DFT results

melt-quenched amorphous InGaZnO<sub>4</sub> (quench rate 3 K/ps), O atom (bonded to 2 Ga and 1 Zn; 3.00 Å from the defect) at an O vacancy (charge +2; the missing O was bonded to 1 In and 2 Ga; nearest metals Ga at 2.4 Å, Zn at 2.7 Å, Ga at 2.7 Å, In at 2.8 Å and Zn at 2.8 Å); LAK on r2SCAN geometries (remark: such values missed their lab check; a learned potential made the glass); quadrupole coupling C_Q of ¹⁷O 4.88 MHz
a-SiO<sub>2</sub> (4.1 OH/nm²), bis(ethylcyclopentadienyl)ruthenium adsorbed on a full inhibitor layer of methanesulfonic acid (bound by MeSO3H + OH* → CH3SO3* + H2O; 3.4 per nm²), less one molecule per cell,, 1.45 nm² of surface per supercell; rev-vdW-DF2//r2SCAN+rVV10 (remark: not checked against measurements; one patch of a glass that a learned potential made; the slab has a lower form); molecular adsorption energy (negative if bound) -0.79 eV
a-HfO<sub>2</sub> (6.7 OH/nm²), reaction O-H* + Hf(OtBu)4 → O-Hf(OtBu)3* + tBuOH (Hf(OtBu)4 = tetrakis(tert-butoxo)hafnium) at a full inhibitor layer of butanethiol (bound by BuSH + OH* → C4H9S* + H2O; 3.3 per nm²), 10 Pa gas pressure, 1.19 nm² cell; transition-state theory on ωB97M-V//r2SCAN+rVV10 (remark: not checked against measurements; a surface atom is drawn up, over an unknown barrier; an unconfirmed saddle; crowded by its periodic images; one patch of a glass that a learned potential made; with estimated vibrations); Arrhenius activation energy of the reaction from the adsorbed state (250 °C) 1.42 eV; log10 of the rate constant of the reaction from the adsorbed state in s⁻¹ (250 °C) -4.1
β-Ga<sub>2</sub>O<sub>3</sub>, substitutional scandium impurity at the gallium site (Sc<sub>Ga</sub>), octahedral Ga site, neutral charge state, defect concentration 1 × 10²⁰ cm⁻³; PBEsol (partly with r2SCAN force constants) + T-matrix and Boltzmann transport (remark: the same calculation in r2SCAN missed its lab check; the longest shear waves are probably too slow); mean phonon-defect scattering rate from the force-constant change alone (1 THz) 0.057 ns⁻¹
gas-phase reaction In(hmds)3 → In(hmds)2 + hmds, hmds: bis(trimethylsilyl)amido; a collision-limit estimate on r2SCAN-D4//PBE0-D3(BJ) (remark: not checked against measurements); log10 of an upper bound on the high-pressure rate constant in s⁻¹ (200 °C) -10.8; log10 of an upper bound on the high-pressure rate constant in s⁻¹ (300 °C) -4.8; log10 of an upper bound on the high-pressure rate constant in s⁻¹ (400 °C) -0.5
B(OiPr)3 adsorbed on bare Cu(111), molecular adsorbate, areal density 0.67 nm⁻²; r2SCAN+rVV10 (remark: this method missed its lab check); adsorption energy (negative if bound) -1.07 eV
gas-phase reaction AlMe2(NiPr2) → AlMe2(NHiPr) + propene; PBE0-D3(BJ) (remark: not checked against measurements); activation enthalpy at 298 K (one step) 267.8 kJ/mol; activation entropy at 298 K and 1 bar (one step) -1 J/(mol K)
silicon (100) surface (2×1) whose dimers each carry one hydrogen atom and one OH group, with all the groups on the same side of the row, F atom (bonded to Si of the surface; accepting an H bond from O; one of 2 alike) of reacted XeF2 (split into Xe (with no bond to the surface) and 2 × F (on Si)), adsorption density 0.85 nm⁻²; HSE06 ΔSCF on r2SCAN+rVV10 geometries (remark: not checked against measurements; other products may be lower); core-level F 1s binding-energy shift (relative to F bonded to Xe in gaseous XeF2) -1.28 eV
Ta(NtBu)(NEt2)3 adsorbed on bare Mo(110), molecular adsorbate, areal density 0.65 nm⁻²; vdW-DF2 (remark: the same calculation in r2SCAN+rVV10 missed its lab check); adsorption energy (negative if bound) -0.92 eV
the reaction CF3CO* → CF2CO* + F* on Ru(0001); harmonic transition-state theory on optB88-vdW//rev-vdW-DF2 (remark: the same calculation in rev-vdW-DF2 missed its lab check on barriers); log10 of the forward rate constant in s⁻¹ (200 °C) 5.4; log10 of the forward rate constant in s⁻¹ (300 °C) 6.7; log10 of the forward rate constant in s⁻¹ (400 °C) 7.6; log10 of the backward rate constant in s⁻¹ (300 °C, per site at unit coverages) 2.3
bare, unpassivated (110) RuAl, surface Ru atom (bonded to H, 6 Al and 4 Ru, and to C of the adsorbate; 0.1 Å above the adsorbate-free surface's top heavy atom) beside intact adsorbed C2H4, adsorption density 1.00 nm⁻²; RPBE ΔSCF on r2SCAN+rVV10 geometries (remark: its lab check passed, but had no case like this); core-level Ru 3d5/2 binding-energy shift (relative to the substrate's own line) 0.03 eV
lanthanum-doped GaN, hexagonal BN-like polymorph with planarity enforced, 16.7% cation-site doping, pinned to the wurtzite polymorph's (0001) surface mesh, biaxial in-plane strain of +2%, cation disorder from a single Ga<sub>40</sub>La<sub>8</sub>N<sub>48</sub> SQS; r2SCAN+rVV10; mean Bader charge of Ga 1.63 e; mean Bader charge of La 1.87 e; mean Bader charge of N -1.67 e